{"compound": "NbSSe", "system": "two-dimensional structure", "method": "revPBE", "density of states within about 0.2 eV of the Fermi level [states/eV per atom]": 0.898}
{"compound": "GdPtHgZn", "space_group": "No. 216", "method": "PBEsol+U", "density of states within about 0.2 eV of the Fermi level [states/eV per atom]": 0.531, "mean Fermi velocity [10⁵ m/s]": 7.263, "spin polarisation near the Fermi level [%]": 2.73, "largest spin moment on one atom [μB]": 7.064}
{"compound": "Au2CuSn", "space_group": "No. 25", "method": "DFT (PBE)", "density of states within about 0.2 eV of the Fermi level [states/eV per atom]": 0.286}
{"compound": "Ga", "space_group": "No. 229", "method": "r2SCAN meta-GGA", "density of states within about 0.2 eV of the Fermi level [states/eV per atom]": 0.383, "energy relative to the Cmce structure [meV/atom]": 169.3}
{"compound": "tetragonal CsO2", "space_group": "I4/mmm", "system": "-2% biaxial strain in the (001) plane", "method": "AM05", "density of states within about 0.2 eV of the Fermi level [states/eV per atom]": 2.285, "mean Fermi velocity [10⁵ m/s]": 0.952, "energy relative to the unstrained cell [meV/atom]": 3.701, "mean in-plane stress, positive in tension [GPa]": -1.031}
{"compound": "FeReS4", "space_group": "No. 10", "method": "DFT (PBEsol)", "density of states within about 0.2 eV of the Fermi level [states/eV per atom]": 0.320}
{"compound": "NbSF2", "space_group": "No. 123", "system": "(001) in-plane biaxial strain of -3%", "method": "DFT (PBEsol)", "density of states within about 0.2 eV of the Fermi level [states/eV per atom]": 0.401, "mean Fermi velocity [10⁵ m/s]": 5.577, "energy relative to the unstrained cell [meV/atom]": 34.32, "mean in-plane stress, positive in tension [GPa]": -9.996}
{"compound": "AlCo", "space_group": "No. 187", "method": "LDA (VWN)", "density of states within about 0.2 eV of the Fermi level [states/eV per atom]": 0.721, "mean Fermi velocity [10⁵ m/s]": 4.189, "spin polarisation near the Fermi level [%]": -5.18, "largest spin moment on one atom [μB]": 0.562}
{"compound": "FeCoNi", "space_group": "Imm2", "method": "DFT (PBEsol)", "density of states within about 0.2 eV of the Fermi level [states/eV per atom]": 1.137, "mean Fermi velocity [10⁵ m/s]": 2.474, "spin polarisation near the Fermi level [%]": -70.85, "largest spin moment on one atom [μB]": 2.596}
{"compound": "GeBiGaSe4", "space_group": "No. 119", "system": "using the GeBiSbSe4 cell parameters", "method": "DFT (PBE)", "density of states within about 0.2 eV of the Fermi level [states/eV per atom]": 0.285}
{"compound": "B1 HfN", "method": "rSCAN", "density of states within about 0.2 eV of the Fermi level [states/eV per atom]": 0.285, "mean Fermi velocity [10⁵ m/s]": 11.45}
{"compound": "Zr2W3N5", "space_group": "No. 166", "system": "at a pressure of 20 GPa", "method": "DFT (PBE)", "density of states within about 0.2 eV of the Fermi level [states/eV per atom]": 0.404}
{"compound": "Li2InMg", "space_group": "No. 225", "system": "at a pressure of 2 GPa", "method": "DFT (PBEsol)", "density of states within about 0.2 eV of the Fermi level [states/eV per atom]": 0.285, "shear modulus (Hill average) [GPa]": 28.10, "Young's modulus (Hill average) [GPa]": 68.82, "elastic constant C11 [GPa]": 57.12, "elastic constant C12 [GPa]": 33.93, "elastic constant C44 [GPa]": 50.08}
{"compound": "La2TiGaS6", "space_group": "Fm-3m", "method": "DFT (PBEsol)", "density of states within about 0.2 eV of the Fermi level [states/eV per atom]": 0.543}
{"compound": "ordered Li0.5Na0.5O", "space_group": "No. 123", "method": "DFT-LDA", "density of states within about 0.2 eV of the Fermi level [states/eV per atom]": 1.977, "mean Fermi velocity [10⁵ m/s]": 1.217}
{"compound": "PtCu3", "space_group": "No. 166", "method": "DFT (PBE)", "density of states within about 0.2 eV of the Fermi level [states/eV per atom]": 0.336, "mean Fermi velocity [10⁵ m/s]": 8.638}
{"compound": "NbW3", "space_group": "No. 65", "system": "(001) in-plane biaxial strain of +3%", "method": "PW91", "density of states within about 0.2 eV of the Fermi level [states/eV per atom]": 0.441, "energy relative to the unstrained cell [meV/atom]": 38.01, "mean in-plane stress, positive in tension [GPa]": 11.26}
{"compound": "ZrWTi2C4", "space_group": "No. 166", "system": "(0001) in-plane biaxial strain of -1.5%", "method": "r2SCAN meta-GGA", "density of states within about 0.2 eV of the Fermi level [states/eV per atom]": 0.230, "energy relative to the unstrained cell [meV/atom]": 9.310, "mean in-plane stress, positive in tension [GPa]": -9.117}
{"compound": "L12 NbRu3", "space_group": "No. 221", "method": "DFT (PBEsol)", "density of states within about 0.2 eV of the Fermi level [states/eV per atom]": 1.091, "mean Fermi velocity [10⁵ m/s]": 4.969}
{"compound": "Ru3Rh", "space_group": "Pm-3m", "method": "r2SCAN meta-GGA", "density of states within about 0.2 eV of the Fermi level [states/eV per atom]": 0.921, "mean Fermi velocity [10⁵ m/s]": 6.474}
{"compound": "Pt2Mo-type VNi2", "system": "at a pressure of 4.5 GPa", "method": "LDA (VWN)", "density of states within about 0.2 eV of the Fermi level [states/eV per atom]": 0.874, "mean Fermi velocity [10⁵ m/s]": 3.438}
{"compound": "In3Te2S", "space_group": "No. 164", "system": "(0001) in-plane biaxial strain of +0.75%", "method": "WC", "density of states within about 0.2 eV of the Fermi level [states/eV per atom]": 0.437}
{"compound": "SiC", "space_group": "No. 8", "system": "uniaxial [010] strain of -0.8%", "method": "DFT-LDA", "density of states within about 0.2 eV of the Fermi level [states/eV per atom]": 0.222}
{"compound": "NbCrSe2", "space_group": "No. 187", "method": "DFT (PBEsol)", "remark": "not the ground state", "density of states within about 0.2 eV of the Fermi level [states/eV per atom]": 0.395, "mean Fermi velocity [10⁵ m/s]": 3.468, "spin polarisation near the Fermi level [%]": 37.49, "largest spin moment on one atom [μB]": 3.429}
{"compound": "Zr2TiN3", "space_group": "No. 71", "method": "DFT-LDA", "density of states within about 0.2 eV of the Fermi level [states/eV per atom]": 0.407}
{"compound": "SnNbMoSe6", "space_group": "No. 156", "system": "at a pressure of 2 GPa", "method": "vdW-DF-cx", "density of states within about 0.2 eV of the Fermi level [states/eV per atom]": 0.423}
{"compound": "HfTiSi2", "space_group": "Cmmm", "method": "r2SCAN meta-GGA", "density of states within about 0.2 eV of the Fermi level [states/eV per atom]": 0.493}
{"compound": "InSbSe3", "space_group": "No. 160", "system": "at a pressure of 2 GPa", "method": "DFT-LDA", "density of states within about 0.2 eV of the Fermi level [states/eV per atom]": 0.402}
{"compound": "Co3SeSn2Te", "space_group": "R3m", "method": "RPBE", "density of states within about 0.2 eV of the Fermi level [states/eV per atom]": 0.597, "spin polarisation near the Fermi level [%]": 22.87, "largest spin moment on one atom [μB]": 0.252}
{"compound": "NbWMoS6", "space_group": "No. 8", "system": "ε_biax = +3% in the (010) plane, all other strains zero", "method": "GFN1-xTB (tight binding)", "density of states within about 0.2 eV of the Fermi level [states/eV per atom]": 0.644, "energy relative to the unstrained cell [meV/atom]": 10.78, "mean in-plane stress, positive in tension [GPa]": 3.071}
{"compound": "Tb2BiO2", "space_group": "No. 139", "system": "(100) in-plane biaxial strain of +3%", "method": "r2SCAN meta-GGA", "density of states within about 0.2 eV of the Fermi level [states/eV per atom]": 0.524, "spin polarisation near the Fermi level [%]": -76.42, "largest spin moment on one atom [μB]": 5.786}
{"compound": "Al3In", "space_group": "I4/mmm", "system": "-1% biaxial strain in the (001) plane", "method": "RPBE", "density of states within about 0.2 eV of the Fermi level [states/eV per atom]": 0.460, "mean Fermi velocity [10⁵ m/s]": 14.14}